Computed values

We ran optB88-vdW//rev-vdW-DF2 on CH3 adsorbed on the (10-15) face of ruthenium with an existing adlayer of 1.8 acac/nm² (1.69 nm² cell, acac: acetylacetonate) (remark: the same calculation in rev-vdW-DF2 missed its lab check on clean surfaces) and found that its surface binding energy of the adsorbate, E_b (negative if bound) is -2.55 eV.